Relaxed structures from a DFT study of H2 adsorbed on Ru(10-15) precovered with 2.4 Me-amd per nm²

They can include metastable forms and reference structures, such as a clean host or a free molecule. Learned potentials proposed many of the starting structures, and made any amorphous part.

A slab (C16H38N8Ru100), relaxed in rev-vdW-DF2 with the first 50 atoms held:
162
Lattice="14.2115 0 0 -6.4626 11.9131 0 0 0 27.5" pbc="T T F"
Ru 7.378 0.919 6
Ru 6.086 3.301 6
Ru 4.793 5.684 6
Ru 3.501 8.067 6
Ru 2.208 10.449 6
Ru 0.273 0.148 6.134
Ru -1.02 2.53 6.134
Ru -2.312 4.913 6.134
Ru -3.605 7.296 6.134
Ru -4.897 9.678 6.134
Ru 4.793 1.058 6.803
Ru 3.501 3.441 6.803
Ru 2.208 5.824 6.803
Ru 0.916 8.206 6.803
Ru -0.377 10.589 6.803
Ru 11.899 0.287 6.937
Ru 10.607 2.67 6.937
Ru 9.314 5.053 6.937
Ru 8.022 7.435 6.937
Ru 6.729 9.818 6.937
Ru 2.208 1.198 7.607
Ru 0.916 3.581 7.607
Ru -0.377 5.963 7.607
Ru -1.669 8.346 7.607
Ru -2.962 10.729 7.607
Ru 9.314 0.427 7.741
Ru 8.022 2.81 7.741
Ru 6.729 5.192 7.741
Ru 5.437 7.575 7.741
Ru 4.144 9.957 7.741
Ru -0.377 1.338 8.41
Ru -1.669 3.72 8.41
Ru -2.962 6.103 8.41
Ru -4.254 8.485 8.41
Ru -5.547 10.868 8.41
Ru 6.729 0.567 8.544
Ru 5.437 2.949 8.544
Ru 4.144 5.332 8.544
Ru 2.852 7.714 8.544
Ru 1.559 10.097 8.544
Ru 11.25 1.477 9.214
Ru 9.957 3.86 9.214
Ru 8.665 6.242 9.214
Ru 7.372 8.625 9.214
Ru 6.08 11.008 9.214
Ru 4.144 0.706 9.348
Ru 2.852 3.089 9.348
Ru 1.559 5.471 9.348
Ru 0.267 7.854 9.348
Ru -1.026 10.237 9.348
Ru 8.663 1.62 10.017
Ru 7.374 4.003 10.022
Ru 6.089 6.389 10.026
Ru 4.792 8.77 10.018
Ru 3.504 11.148 10.015
Ru 1.569 0.852 10.122
Ru 0.282 3.23 10.125
Ru -1.014 5.614 10.121
Ru -2.307 7.995 10.122
Ru -3.595 10.379 10.12
Ru 6.073 1.755 10.765
Ru 4.787 4.146 10.78
Ru 3.498 6.527 10.761
Ru 2.202 8.908 10.785
Ru 0.917 11.294 10.766
Ru 10.598 5.74 10.938
Ru 9.297 8.136 10.945
Ru 8.013 10.518 10.938
Ru 13.173 0.997 10.956
Ru 11.883 3.364 10.956
Ru 3.489 1.889 11.65
Ru -0.403 9.037 11.648
Ru -1.682 11.424 11.648
Ru 10.58 1.117 11.701
Ru 9.28 3.495 11.725
Ru 2.194 4.265 11.651
Ru 7.996 5.881 11.734
Ru 0.896 6.647 11.654
Ru 6.702 8.275 11.732
Ru 5.427 10.655 11.721
Ru 0.879 2.028 12.342
Ru -0.412 4.388 12.345
Ru -1.709 6.786 12.346
Ru -2.997 9.166 12.342
Ru -4.272 11.543 12.326
Ru 7.928 1.243 12.475
Ru 6.67 3.598 12.467
Ru 5.381 6.026 12.467
Ru 4.081 8.377 12.478
Ru 2.787 10.771 12.47
Ru 11.343 4.598 13.12
Ru 9.998 6.967 13.083
Ru 8.697 9.374 13.136
Ru 12.522 2.206 13.152
Ru 1.61 8.584 13.214
Ru 7.507 11.747 13.152
Ru 5.45 1.379 13.297
Ru 4.185 3.848 13.288
Ru 2.849 6.175 13.28
Ru 0.307 10.942 13.295
H 5.27 11.732 14.735
N 11.297 1.873 14.808
H 10.011 0.174 14.94
H 3.05 1.638 14.87
N 10.614 4.091 14.945
H 7.77 7.23 14.871
N 7.983 9.299 15.058
C 11.031 0.495 15.233
N 4.921 0.755 15.177
H 6.477 3.506 15.158
N 7.752 11.598 15.202
C 10.503 2.815 15.343
N 4.575 4.373 15.264
N 2.806 5.874 15.305
H 10.252 6.118 15.316
N 0.177 11.114 15.338
H 0.399 1.73 15.36
H 8.777 5.098 15.363
H 1.027 6.962 15.377
C 9.849 5.13 15.625
H 1.852 9.893 15.581
C 3.616 1.177 15.691
C 7.682 7.998 15.652
H 8.716 1.747 15.797
C 7.773 10.4 15.797
C 5.81 3.937 15.919
C 3.764 5.19 15.949
C -0.821 11.805 15.91
C 0.109 0.897 16.016
H 6.642 7.956 16.028
H 3.035 0.311 16.052
C 1.783 6.576 16.077
C 1.057 10.332 16.203
H 11.14 0.373 16.327
C 9.432 2.405 16.324
H 6.335 4.782 16.401
H 13.361 1.177 16.483
H 3.697 1.927 16.502
H 8.372 7.745 16.479
H 2.201 7.427 16.645
H 5.632 3.15 16.675
H 8.873 3.259 16.716
H 9.966 5.085 16.723
H 0.519 9.511 16.709
H 0.874 0.796 16.805
H 1.259 5.9 16.777
H 1.544 10.959 16.975
H 9.84 1.835 17.172
C 7.535 10.25 17.28
C 3.965 5.389 17.432
C -1.147 11.566 17.364
H 6.605 9.685 17.452
H -1.562 10.552 17.503
H 4.612 6.266 17.61
H 4.588 0.374 17.748
H 8.349 9.682 17.757
H 7.439 11.216 17.783
H 4.442 4.522 17.902
H 3.014 5.577 17.943
H -0.24 11.629 17.982
H 10.532 3.688 19.373
H 9.987 3.955 19.814

A slab (C16H38N8Ru100), relaxed in rev-vdW-DF2 with the first 50 atoms held:
162
Lattice="14.2115 0 0 -6.4626 11.9131 0 0 0 27.5" pbc="T T F"
Ru 7.378 0.919 6
Ru 6.086 3.301 6
Ru 4.793 5.684 6
Ru 3.501 8.067 6
Ru 2.208 10.449 6
Ru 0.273 0.148 6.134
Ru -1.02 2.53 6.134
Ru -2.312 4.913 6.134
Ru -3.605 7.296 6.134
Ru -4.897 9.678 6.134
Ru 4.793 1.058 6.803
Ru 3.501 3.441 6.803
Ru 2.208 5.824 6.803
Ru 0.916 8.206 6.803
Ru -0.377 10.589 6.803
Ru 11.899 0.287 6.937
Ru 10.607 2.67 6.937
Ru 9.314 5.053 6.937
Ru 8.022 7.435 6.937
Ru 6.729 9.818 6.937
Ru 2.208 1.198 7.607
Ru 0.916 3.581 7.607
Ru -0.377 5.963 7.607
Ru -1.669 8.346 7.607
Ru -2.962 10.729 7.607
Ru 9.314 0.427 7.741
Ru 8.022 2.81 7.741
Ru 6.729 5.192 7.741
Ru 5.437 7.575 7.741
Ru 4.144 9.957 7.741
Ru -0.377 1.338 8.41
Ru -1.669 3.72 8.41
Ru -2.962 6.103 8.41
Ru -4.254 8.485 8.41
Ru -5.547 10.868 8.41
Ru 6.729 0.567 8.544
Ru 5.437 2.949 8.544
Ru 4.144 5.332 8.544
Ru 2.852 7.714 8.544
Ru 1.559 10.097 8.544
Ru 11.25 1.477 9.214
Ru 9.957 3.86 9.214
Ru 8.665 6.242 9.214
Ru 7.372 8.625 9.214
Ru 6.08 11.008 9.214
Ru 4.144 0.706 9.348
Ru 2.852 3.089 9.348
Ru 1.559 5.471 9.348
Ru 0.267 7.854 9.348
Ru -1.026 10.237 9.348
Ru 8.663 1.619 10.017
Ru 7.373 4.003 10.021
Ru 6.089 6.388 10.025
Ru 4.792 8.77 10.018
Ru 3.504 11.147 10.015
Ru 1.569 0.852 10.123
Ru 0.281 3.23 10.126
Ru -1.014 5.614 10.122
Ru -2.307 7.995 10.123
Ru -3.595 10.38 10.121
Ru 6.073 1.755 10.765
Ru 4.785 4.145 10.779
Ru 3.499 6.527 10.759
Ru 2.202 8.908 10.786
Ru 0.916 11.294 10.766
Ru 10.597 5.74 10.939
Ru 9.297 8.136 10.945
Ru 8.013 10.518 10.938
Ru 13.173 0.997 10.956
Ru 11.883 3.364 10.956
Ru 3.489 1.888 11.649
Ru -0.403 9.036 11.648
Ru -1.684 11.425 11.648
Ru 10.58 1.117 11.701
Ru 9.279 3.496 11.725
Ru 2.195 4.264 11.652
Ru 7.997 5.882 11.732
Ru 0.896 6.647 11.654
Ru 6.701 8.273 11.733
Ru 5.427 10.655 11.721
Ru 0.88 2.028 12.344
Ru -0.412 4.387 12.346
Ru -1.711 6.787 12.345
Ru -2.998 9.167 12.341
Ru -4.274 11.543 12.328
Ru 7.927 1.243 12.477
Ru 6.668 3.597 12.468
Ru 5.38 6.026 12.467
Ru 4.08 8.375 12.478
Ru 2.787 10.772 12.469
Ru 11.342 4.599 13.117
Ru 9.999 6.969 13.083
Ru 8.694 9.372 13.136
Ru 12.517 2.204 13.154
Ru 1.609 8.584 13.213
Ru 7.504 11.746 13.154
Ru 5.447 1.376 13.3
Ru 4.186 3.847 13.293
Ru 2.852 6.172 13.28
Ru 0.306 10.944 13.292
H 5.258 11.734 14.743
N 11.277 1.874 14.803
H 9.996 0.171 14.93
H 3.077 1.685 14.911
N 10.59 4.09 14.931
H 7.796 7.213 14.869
N 7.972 9.285 15.053
C 11.012 0.497 15.231
N 4.935 0.766 15.189
H 6.441 3.431 15.188
N 7.737 11.583 15.203
C 10.474 2.814 15.326
N 4.566 4.357 15.272
H 8.741 5.084 15.316
N 2.797 5.858 15.302
H 10.207 6.117 15.278
N 0.189 11.119 15.339
H 0.394 1.711 15.37
H 1.007 6.93 15.377
C 9.809 5.127 15.592
C 7.657 7.984 15.639
H 1.862 9.893 15.57
C 3.631 1.181 15.713
H 8.67 1.753 15.732
C 7.759 10.384 15.795
C 5.795 3.917 15.934
C -0.799 11.817 15.917
H 3.038 0.304 16.027
C 0.087 0.881 16.021
C 3.758 5.183 15.95
H 6.599 7.931 15.96
C 1.779 6.569 16.072
C 1.071 10.332 16.197
H 11.112 0.381 16.327
C 9.377 2.404 16.281
H 6.35 4.766 16.373
H 13.332 1.165 16.47
H 8.304 7.747 16.504
H 3.709 1.889 16.559
H 2.195 7.44 16.611
H 5.604 3.171 16.728
H 8.814 3.259 16.662
H 9.913 5.099 16.692
H 0.534 9.507 16.7
H 0.837 0.774 16.824
H 1.277 5.906 16.799
H 1.561 10.952 16.971
H 9.759 1.826 17.135
C 7.539 10.229 17.28
C 3.966 5.405 17.429
C -1.103 11.597 17.38
H 6.657 9.596 17.465
H -1.541 10.596 17.534
H 4.604 6.292 17.588
H 4.66 0.427 17.772
H 8.398 9.725 17.753
H 7.378 11.189 17.778
H 4.455 4.551 17.91
H 3.016 5.593 17.943
H -0.184 11.641 17.98
H 5.071 2.464 20.152
H 4.364 2.247 20.283
